PBE predicts that Ag1 As2 Au1 O6 in C2/c, monoclinic (remark: doubtful: the cell and its end members may not have kept one structure) has a ΔE$_{mix}$ vs. C2/c AgAsO$_{3}$ and C2/c AuAsO$_{3}$ of -7.698 meV/atom.